DFT results

* HfTi4N6 (Cmcm, #63): HSE calculated band gap 0.00 eV